Q: What does SCAN+rVV10 give for Pd6AgGa2 [Fmmm]?
A: The calculated bandgap is 0.0 eV.

Task: estimate the DFT-HSE06 result for InGaTe3 (001) [P21/c] (film thickness 11.0 Å).
Answer: calculated bandgap 1.5 eV

Task: estimate the DFT-HSE06 result for the (110) surface of Sc2Au3Ag [P4mm] (12.4 Å film).
Answer: calculated bandgap 0.0 eV

Q: What does SG4 give for the (101) surface of V6Ga2C [I4/mmm] (13.2 Å film)?
A: The calculated bandgap is 0.0 eV.